Simulation summary

- O_i near the a-Al2O3/a-InGaZn4O7 interface, 7.0 Å into the amorphous InGaZn4O7 from interface 2, bonded to 1 In + 3 Zn at charge +2, bonded to 1 Ga + 2 In + 1 Zn at charge -2: r²SCAN (remark: one site in one model; shallow levels aren't counted; the defect moves or rebonds away from this site) energetically favored charge state with the Fermi level at the top of the valence band of amorphous InGaZn4O7 1 e, stable charge state at the CBM of amorphous InGaZn4O7 -2 e
- oxygen vacancy near the a-HfO2/a-InGaZn4O7 interface, 5.5 Å deep in the a-InGaZn4O7 layer measured from interface 1, bonded to 1 In and 3 Zn: TASK (remark: one site in one model; shallow levels aren't counted; a nearby site is lower; a lower state of another sort isn't counted; a lower structure may be missing) energetically favored charge state with the Fermi level at the top of the valence band of amorphous InGaZn4O7 2 e, stable charge state at the CBM of amorphous InGaZn4O7 0.00 e